Simulation summary

PBEsol+D3(BJ) gives the (010) surface of HgZn3S4 in Cm (7.7 Å film) (remark: doubtful: it includes the strain energy of another functional's geometry) a surface energy γ of 0.70 J/m2.
PBE+D3 gives a (100)-oriented surface of Hg2MgTe3 in I-4m2 (slab thickness = 9.2 Å) (remark: doubtful: it includes the strain energy of another functional's geometry) a surface energy γ of 0.35 J/m2.
LDA predicts that a (100)-oriented surface of BiCdS2Br in C2/m (slab thickness = 13.2 Å) (remark: doubtful: it includes the strain energy of another functional's geometry) has a surface energy γ of 0.49 J/m2.
PBE+D3(BJ) predicts that a (100)-oriented surface of rutile tin dioxide in P4_2/mnm (slab thickness = 12.1 Å) has a surface energy γ of 1.41 J/m2.
RPBE predicts that a (11-20)-oriented surface of In5NP2As2 in R3m (slab thickness = 8.3 Å) (remark: doubtful: it includes the strain energy of another functional's geometry) has a surface energy γ of 0.31 J/m2.
GGA-PBEsol gives a (11-20)-oriented surface of titanium aluminide in P-6m2 (slab thickness = 8.5 Å) a surface energy γ of 1.69 J/m2.
PET-OMat-S (machine-learned potential) predicts that the (010) surface of HfTiSi2 in Pmc21 (15.3 Å film) has a surface energy γ of 2.24 J/m2.
MEAM (force field) predicts that a (001)-oriented surface of osbornite (titanium nitride) (slab thickness = 6.4 Å) has a surface energy γ of 1.79 J/m2.
GGA-PBEsol predicts that the (110) surface of TiSnS4 in Imma (5.0 Å film) has a surface energy γ of 0.36 J/m2.
rSCAN predicts that the (100) surface of ScVSi2 in Pmn21 (3.6 Å film) (remark: doubtful: it includes the strain energy of another functional's geometry) has a surface energy γ of 1.77 J/m2.
CHGNet 0.3.0 (machine-learned potential) gives a (10-10)-oriented surface of wurtzite zinc selenide (slab thickness = 3.5 Å) a surface energy γ of 0.18 J/m2. In the lab, ZnSe (F-43m) shows a surface energy of 0.6 J/m² ((110) face, fracture energy, fracture experiments).
LDA predicts that a (001)-oriented surface of rock-salt zirconium nitride (slab thickness = 9.1 Å) (remark: doubtful: it includes the strain energy of another functional's geometry) has a surface energy γ of 1.84 J/m2.
MACE-MPA-0 (machine-learned potential) gives the (110) surface of InAlN2 in I-42d (6.6 Å film) a surface energy γ of 1.67 J/m2.
LDA predicts that a (110)-oriented surface of Al2CuRu in P4/mmm (slab thickness = 8.5 Å) has a surface energy γ of 1.91 J/m2.
GGA-PBE predicts that a (100)-oriented surface of Pd3Na in I4/mmm (slab thickness = 5.9 Å) (remark: doubtful: it includes the strain energy of another functional's geometry) has a surface energy γ of 0.83 J/m2.
PET-OMat-S (machine-learned potential) gives a (11-20)-oriented surface of RhMo in P-6m2 (slab thickness = 8.2 Å) a surface energy γ of 2.52 J/m2.
GGA-PBE gives the (11-20) surface of RuRh in R-3m (4.0 Å film) a surface energy γ of 2.60 J/m2.
LDA predicts that the (10-10) surface of NiAs-type MgTe in P63/mmc (10.9 Å film) has a surface energy γ of 0.60 J/m2.
GGA-PBE gives a (001)-oriented surface of ε-iron monosilicide (slab thickness = 6.7 Å) (remark: doubtful) a surface energy γ of 2.37 J/m2.
MS2 predicts that a (11-20)-oriented surface of BAlAsBi in R3m (slab thickness = 5.9 Å) (remark: doubtful: it includes the strain energy of another functional's geometry) has a surface energy γ of 0.69 J/m2.
SevenNet-0+D3(BJ) (machine-learned potential) gives a (010)-oriented surface of niobium pentoxide in Pmmn (slab thickness = 19.3 Å) a surface energy γ of 0.83 J/m2.
BLYP gives the (100) surface of TiSiO4 in Cmmm (9.4 Å film) (remark: doubtful: it includes the strain energy of another functional's geometry) a surface energy γ of 0.64 J/m2.
GGA-PBE predicts that a (111)-oriented surface of α′-InAg3 (slab thickness = 14.7 Å) has a surface energy γ of 0.58 J/m2.
GGA-PBEsol gives the (10-11) surface of Li6TeO6 in R-3 (10.0 Å film) (remark: doubtful: it includes the strain energy of another functional's geometry) a surface energy γ of 0.50 J/m2.